Computed values

Compound  Symmetry  Case  Method  Remark  Result
GeSe (amorphous)  -  reaction Ge-Se + HF → Ge-F + H-Se of one molecule with one Ge-Se bond, local geometry of one site selected for a low transition state: Ge–Se 2.55 Å, Ge–Se–Ge 107°, 2 Se nearest neighbours at the attacked Ge, 2 Ge at the leaving Se  rev-vdW-DF2 on r²SCAN+rVV10 geometries  the same calculation in r2SCAN+rVV10 missed its lab check on reaction energies; a learned potential made the glass; the attacked bond doesn't fully break  ΔE_r with respect to the isolated gas molecule and the empty glass host (exothermic if < 0) 0.00 eV
gaseous Se(NHtBu)  -  name: (tert-butylamido)selenium  ωB97M-V//ωB97X-D3(BJ)  not checked against measurements  first adiabatic ionization energy 7.77 eV
hydroxylated (111) surface of bixbyite-type Y₂O₃ with a bridging OH coverage of 3.1 nm⁻²  -  C atom (in C5HF6O2; bonded to 3 F and C; one of 2 alike) of reacted hexafluoroacetylacetone (enol) (split into C5HF6O2 (on Y) and H (on O)), θ = 0.52 nm⁻²  r²SCAN on r²SCAN+rVV10 geometries  other products may be lower; less sure, as electrons probably drifted into a level that the hole pulls down  q_Bader(C) with the core hole (hole charge included) 0.90 e; Bader electrons gained by the adsorbate upon core-hole creation (overestimates the charge transfer) 0.12
InGaZnO₄ (amorphous)  -  reaction Ga-O + NH3 → Ga-NH2 + H-O of one molecule with one Ga-O bond, on average for 3 bonds taken as representative  r²SCAN+rVV10  barely checked against measurements; a learned potential made the glass; probably about 0.2 eV too low, to judge by coupled cluster on molecules; the search is unsure in glasses with a metal; at some sites the attacked bond doesn't fully break; at some sites it includes a lasting rearrangement of the glass  saddle-point energy (isolated molecule + pristine glass taken as zero) 2.19 eV
clean (101̄0) surface of AlN  -  N atom (in C2H6N; bonded to 2 C, and to Al of the surface) of reacted HfCp(NMe2)3 (split into C9H17HfN2 (on Al and N) and C2H6N (on Al)), θ = 0.59 nm⁻²  PBEsol ΔSCF on r²SCAN+rVV10 geometries  its lab check passed, but had no case like this; other products may be lower  N 1s core ionization energy (relative to the vacuum level of the surface with no adsorbate, calibrated using one experimental peak) 402.45 eV; nitrogen 1s core-electron binding energy shift (ΔCEBE) from the same level in the substrate 1.09 eV
diamond cubic Si  -  interstitial Na atom next to Au at a substitutional site, charge +1, spin 1/2, about Cs symmetry, nucleus: Si with 4 Si at 2.35 to 2.47 Å and 1 Na at 2.77 Å, 4.46 Å from the atom with the most spin, mean of 2 alike  PBEsol on HSE06 geometries  the ground state is unsure; the isotropic part lacks core polarization  Fermi-contact hyperfine coupling a for silicon-29 -7.38 MHz; axial spin-dipolar term b of the ²⁹Si A-tensor (A∥ = a_iso + 2b) -2.33 MHz
dissociation of adsorbed SiHCl₃ into adsorbed SiCl₃ and H on PF₃-precovered Co/Si-terminated CoSi(100) (4.3 PF₃/nm²)  -  lateral cell area: 1.17 nm²  harmonic transition-state theory on RPBE//rev-vdW-DF2  an adsorbed state may be short-lived; may be too fast, as any rise to the separated fragments isn't counted; the reactant is unbound in this method, so this means little  log10 of the rate constant of the forward reaction in s⁻¹ at 200 °C 0.2; log10 of the rate constant of the forward reaction in s⁻¹ at 300 °C 2.3; log10 of the rate constant of the forward reaction in s⁻¹ at 400 °C 3.7
AlI₃* → AlI₂* + I*, Al/Sc-terminated Al₃Sc(111), 2.5 Me-amd nm⁻² precoverage  -  2.03 nm² cell, Me-amd: N,N'-dimethylacetamidinate  optB88-vdW//rev-vdW-DF2  the same calculation in rev-vdW-DF2 missed its lab check on clean surfaces' barriers; an adsorbed state may be short-lived; it may split as it lands  activation energy from the adsorbed reactant 0.18 eV
rs-ZnO with 25 cation% Mn  -  fully relaxed, single Zn₃₆Mn₁₂O₄₈ SQS  r²SCAN+rVV10  not checked against measurements  lattice constant a 4.297 Å
H-terminated 4H-SiC(0001̄), one H per top C atom  -  etch step (*Si)3CH + Br(g) → (*Si)3C• + HBr(g) (Br• taking H), A = 0.98 nm² per surface cell  r²SCAN+rVV10  not checked against measurements; on the hexagonally stacked one of this polytype's two terraces; the gas has taken charge in one state, which semilocal DFT tends to put too low; without the halogen atom's spin-orbit coupling  adsorption energy before reaction (negative if bound) -0.94 eV
Ru  P63/mmc  C-P pair (interstitial C and P on Ru's site), 96-site supercell  RPBE on rescaled r²SCAN geometries  not checked against measurements; the interaction reaches far, so further shells and periodic images may matter  binding energy E_b in the most energetically favorable arrangement identified (positive values indicate attraction) 0.321 eV
SiH(CH₃)₃ adsorbed on Mo(110) already carrying 2.9 (CH₃)₃CN adsorbates per square nanometre  -  lateral cell area: 1.75 nm²  r²SCAN+rVV10//rev-vdW-DF2  the same calculation in rev-vdW-DF2 missed its lab check on clean surfaces  chemisorption or physisorption energy (negative if bound) -0.42 eV
SiH₄* → SiH₃* + H* on Si-terminated tetragonal WSi₂(112) with 14.5 preadsorbed Si atoms/nm²  -  lateral cell area: 1.24 nm²  harmonic transition-state theory on RPBE//rev-vdW-DF2  the surface itself rearranges; the layer rearranges into a lower form than its reference; an adsorbed state may be short-lived; the search may have missed a lower arrangement of the layer  log10 of the rate constant of the forward reaction in s⁻¹ at 200 °C 5.8; log10 of the rate constant of the forward reaction in s⁻¹ at 300 °C 6.7; log10 of the rate constant of the forward reaction in s⁻¹ at 400 °C 7.3
BiSbTe3  P2/m  As on Sb's site, an ordered alloy  r²SCAN+rVV10  -  r_min(As–Te), charge state q = 0 2.78 Å; off-center displacement of As (charge state 0) 0.03 Å
a single W adatom on Cu(100) with a quarter monolayer of I  -  -  PBEsol  the same calculation in r2SCAN+rVV10 missed its lab check on metal adatoms; the added element's arrangement is assumed  adatom adsorption energy E_ads (gas-phase atom as zero, negative if bound) -4.943 eV
reaction Ti(cyclo[CCHCHCHCH])(N(CH3)2)3* → Ti(N(CH3)2)3* + cyclo[CCHCHCHCH]* on Si/Ti-terminated C54-TiSi2(131) (axes a < b < c)  -  -  harmonic transition-state theory on r²SCAN+rVV10//rev-vdW-DF2  the same calculation in rev-vdW-DF2 missed its lab check on barriers; the barrier may be too low, as DFT didn't follow the whole path  common logarithm of the rate constant of the back reaction in s⁻¹ per site, at 300 °C and unit coverages -9.3
EtOH adsorbed on bare amorphous HfO2  -  coverage 0.84 per nm², reacted: split into C2H5O (on Hf) and H (on O), 1 O-H bond opened  rev-vdW-DF2//r²SCAN+rVV10  not checked against measurements; one small patch, and a learned potential made the glass; other products may be lower  E_ads for reactive adsorption from the gas phase (negative if exothermic) -1.87 eV
oxygen vacancy (V_O) in the vicinity of the HfO₂/GaN(0001) interface  -  3.0 Å into the amorphous HfO2 from interface 1, the Ga face, (0001), of GaN against HfO2, total charge +1, reaction: H in the O vacancy → the vacancy + H on a nearby anion  r²SCAN + transition-state theory with a kT/h prefactor  one path at one site in one model; the products have a lower arrangement; not checked against measurements  log10 k_r (s⁻¹, ZPE-corrected, T = 125 °C) 10.5; log10 k_r (s⁻¹, ZPE-corrected, T = 400 °C) 11.7
HfSiO₄ (amorphous)  -  reaction Si-O + HBr → Si-Br + H-O of one molecule with one Si-O bond, lowest among the bonds of this kind examined  r²SCAN+rVV10  this method missed its lab check on reaction energies; a learned potential made the glass; the search is unsure in glasses with a metal; the attacked bond doesn't fully break  ΔE_r with respect to the isolated gas molecule and the empty glass host (exothermic if < 0) -0.48 eV
the reaction SiBr3N(CH3)2* → N(CH3)2* + SiBr3* on Si-terminated ZrSi2(021) (axes c < a < b)  -  -  harmonic transition-state theory on RPBE//rev-vdW-DF2  only an estimate, as no saddle converged; the reactant is unbound in this method, so this means little  log10 of the rate constant of the forward reaction in s⁻¹ at 200 °C -3.5; log10 of the rate constant of the forward reaction in s⁻¹ at 300 °C -0.7; log10 of the rate constant of the forward reaction in s⁻¹ at 400 °C 1.3
gas-phase abstraction from Hf(CH₃O)₄ by CH₃ to form Hf(CH₃O)₃(HCHO) and CH₄  -  -  transition-state theory with Eckart tunneling on PBE0-D3(BJ)//ωB97X-D3(BJ)  not checked against measurements  log10 k at 100 °C (high-pressure limit, k in cm³ molecule⁻¹ s⁻¹) -15.8; log10 k at 200 °C (high-pressure limit, k in cm³ molecule⁻¹ s⁻¹) -15.2; log10 k at 300 °C (high-pressure limit, k in cm³ molecule⁻¹ s⁻¹) -14.7; log10 k at 400 °C (high-pressure limit, k in cm³ molecule⁻¹ s⁻¹) -14.3
α-cristobalite SiO2(101) with 4.9 single silanols per nm²  -  band of the umbrella of CH3 bonded to C (one mode per cell) at the reacting site after the step Hf-O-H* + ZnEt2 → Hf-O-ZnEt* + C2H6 (earlier: HfCl4 binds at O-H and loses Cl as HCl, then H2O replaces the grafted group's Cl with OH, releasing HCl (three times)), 1.6 nm² cell  PBEsol  not checked against measurements; another conformer than in r2SCAN+rVV10; the product may have lower forms  out-of-plane IR intensity per cell 2.6 km/mol
Ni  Fm3̄m  free-standing 0.56 nm diameter [111] nanowire, periodic cell of 14 atoms, current parallel to the wire, at 300 K  r²SCAN on rescaled PBEsol geometries  not checked against measurements; a lower magnetic state may have been missed; very sensitive to the Fermi level  ballistic conductance 1.88 G₀; ballistic conductance per unit cross-sectional area 0.597 ×10¹⁵ S/m²; ballistic conductance per unit area relative to bulk 0.372; conductivity ratio σ/σ_bulk assuming equal, constant relaxation times 0.336; percentage of ballistic conductance carried by majority-spin electrons 63 %
otherwise unpassivated InN(101̄0) surface  -  reaction In(CH3)2* + H* → InCH3* + CH4(g) (elimination from an adsorbed fragment; the group's CH3 leaves with the other site's H) at two bonded surface atoms (In-H and N-In(CH3)2), lateral cell area of 1.61 nm²  transition-state theory on RPBE//r²SCAN+rVV10  not checked against measurements; a lower path may exist; the surface rearranged as it relaxed  log10 k_IS→TS (k in s⁻¹, IS = start of the path) at 400 °C 3.8; log10 k_IS→TS (k in s⁻¹, IS = start of the path) at 550 °C 5.6; log10 k_IS→TS (k in s⁻¹, IS = start of the path) at 700 °C 6.8
amorphous GaZnO_x (Ga/Zn = 5/1)  -  O atom (bonded to 3 Ga at 1.86 to 1.98 Å), melt-quench model no. 4, without defects  LAK on r²SCAN geometries  such values missed their lab check; a learned potential made the glass  ¹⁷O QCC (C_Q) 5.76 MHz
HfZrO₄  Cmmm  Na dopant on a Hf site  r2SCAN  this charge state isn't settled  r_min(Na–O), charge state q = +1 2.12 Å; off-center displacement of Na (charge state +1) 0.27 Å
the reaction Cu(C2H4)* → Cu* + C2H4* on Al/Cu-terminated η2-CuAl(001) (axes b < c < a)  -  -  r²SCAN+rVV10//rev-vdW-DF2  this method puts whole depositions too far uphill  energy change of the surface reaction, each species adsorbed on its own 0.20 eV
GaAlSb₂  P4̄m2  Cd dopant on an Al site, ordered phase of the alloy, optimal growth conditions for incorporation, chemical potentials of 0 eV (Cd) and -0.32 eV (Al) relative to their elemental references  r²SCAN+rVV10 with HSE06 band edges + a hydrogenic model with r²SCAN's band mass  not checked against measurements  defect formation energy of the 0 charge state for E_F at the valence band edge 0.86 eV
Ga/TiN(111) (single adatom, 1 ML NH adsorbed at next-layer N sites)  -  -  rev-vdW-DF2  the same calculation in r2SCAN+rVV10 missed its lab check on metal adatoms; an idealized termination  adatom adsorption energy E_ads (gas-phase atom as zero, negative if bound) -2.328 eV
a single Os adatom on Hf(0001)  -  -  PBEsol  -  nearest Hf neighbor distance at the minimum-energy binding site 2.48 Å; z_ad − z_top(clean) at the lowest-energy site 1.73 Å; magnitude of the adatom's Hirshfeld magnetic moment (spin only) at the lowest-energy site 0.00 μ_B
rutile SnO₂  -  Os dopant on a Sn site, total magnetic moment 0 μB for q = +2 and 1 μB for q = +1, metastable configuration at q = +1  HSE06 + one-dimensional multiphonon theory  a lower electronic state was found; other routes probably dominate; depends on where the coupling is taken; such values missed their lab check badly, and real capture can be far faster  electron capture cross-section σ_n at 300 K via direct multiphonon emission, defect charge q = +2 before capture 3.2e-20 cm²; electron capture cross-section σ_n at 150 K via direct multiphonon emission, defect charge q = +2 before capture 2.4e-20 cm²; electron capture cross-section σ_n at 450 K via direct multiphonon emission, defect charge q = +2 before capture 5.7e-20 cm²; direct multiphonon electron capture coefficient at 300 K for the defect in charge state +2 7.7e-13 cm³/s; E_σ for electron capture near 300 K, initial charge state q = +2 0.03 eV
bare Nb(110) surface  -  ordered monolayer of the phosphonic acid C6H7O3P (R-PO(OH)2 → RPO3H* + ½ H2, R = phenyl), coverage 4.34 molecules nm⁻², 2 per surface cell  BEEF-vdW on rev-vdW-DF2 geometries  this kind of calculation missed its lab check; such changes were mostly too negative  work function shift ΔΦ on coating -2.36 eV